Simulation summary

- Mn₃N in Amm2: DFT-r2SCAN net spin moment 0.00 μ_B/atom
- MgZn₇Se₈ in F-43m, Mg(Zn), Wyckoff site 4b, x = 0.5, y = 0.5, z = 0.5, growth conditions minimizing the defect formation energy: r2SCAN with HSE06 band edges formation energy (charge 0, Fermi level at VBM) 0.04 eV
- Sr3Tl5 in Cmcm, (111) surface, ending in Sr over Sr and 2 Tl: DFT-r2SCAN vertical relaxation of surface strontium (negative towards the centre of the slab) 0.05 Å
- HfRh3 in Pm-3m, (110) surface, ending in 2 Rh over HfRh: DFT-r2SCAN vacuum work function 4.37 eV
- HZO in P2₁, N(O), Wyckoff position 2a (0.43, 0.14, 0.37): r2SCAN with HSE06 band edges (remark: further charges may be stable) (0/-) CTL above the VBM 2.18 eV, (0/-) CTL below the CBM 3.52 eV
- Cu₂ZnGeS₃.₅₈₃Se₀.₄₁₇ in I-42m, disordered solid solution: DFT-r2SCAN heat of formation -0.55 eV per atom
- Ba₃InP₃(100) surface in Pnma, outermost layer P, subsurface Ba, from the bulk band edges: r2SCAN+rVV10 electron affinity χ 2.03 eV
- B20 iron monosilicide(111) surface, outermost layer Si, subsurface 3 Fe: DFT-r2SCAN vacuum work function 4.85 eV
- cubic potassium hexabromoplatinate(111) surface in Fm-3m, outermost layer KBr₃, subsurface Pt: r2SCAN+rVV10 vertical relaxation of surface bromine (negative towards the centre of the slab) 0.01 Å, vertical relaxation of surface potassium (negative towards the centre of the slab) -0.32 Å
- SrPt₃Al₂(11-21) surface in P6/mmm, outermost layer half a layer of Pt, subsurface SrPt₂Al₂: DFT-r2SCAN vertical relaxation of surface platinum (negative towards the centre of the slab) -0.44 Å
- MgZn₃O₄(100) surface in Pmn2₁, outermost layer MgZnO₂, subsurface Zn₂O₂, from the bulk band edges: DFT-HSE06 electron affinity χ 3.41 eV
- Sb₂S₁.₈₇₅Se₁.₁₂₅ in Pnma, disordered solid solution: r2SCAN+rVV10 heat of formation -0.30 eV per atom